Formula, Case, Method, Remark, Result
F on O's site in amorphous In-Ga-Zn oxide (In:Ga:Zn = 1:3:6), "at an O site originally bonded to Ga at 1.84 Å, Zn at 1.99 Å, Zn at 2.01 Å, Zn at 2.07 Å", HSE06 (relaxed in HSE06), a learned potential made the glass; not checked against measurements; one site in one model, "V_O filling energy per ½F₂ (charge 0 vacant, +1 occupied, ε_F at the CBM, negative if energy is released) -4.44 eV; V_O filling energy per ½F₂ (charge +2 vacant, +1 occupied, ε_F at the CBM, negative if energy is released) -4.67 eV"
a-InGaO (In:Ga = 1:1), "Ga atom (bonded to 4 O; 3.95 Å from the defect) at an O vacancy holding two H (charge 0; as two H on metals; the missing O was bonded to 1 In and 2 Ga; nearest metals Ga at 1.9 Å, Ga at 2.0 Å, In at 2.2 Å, In at 3.5 Å and Ga at 3.7 Å)", r²SCAN, such values missed their lab check; a learned potential made the glass, gallium-71 quadrupolar coupling C_Q 8.4 MHz; quadrupolar asymmetry 0.39